Relaxed structures from a DFT study of the gas-phase protolysis WO(CH3O)F3 + CH3OH → WO(CH3O)2F2 + HF

They can include metastable forms and fragments. Learned potentials proposed many of the starting structures.

The reactants' complex (2 C, 3 F, 7 H, 3 O and 1 W atoms, singlet), relaxed in ωB97X-D3(BJ):
16
pbc="F F F"
W 0.497 -0.561 1.417
C 1.717 1.369 -0.607
H 2.701 1.86 -0.647
H 1.633 0.646 -1.434
H 0.922 2.123 -0.704
O 1.6 0.693 0.625
F -1.008 -1.669 1.674
F -0.508 0.776 2.288
F 0.88 -1.725 -0.013
O 1.496 -1.106 2.648
C -1.683 -0.666 -1.15
H -0.882 -1.118 -1.746
H -2.215 -1.456 -0.6
H -2.373 -0.116 -1.808
O -1.051 0.249 -0.235
H -1.726 0.698 0.292
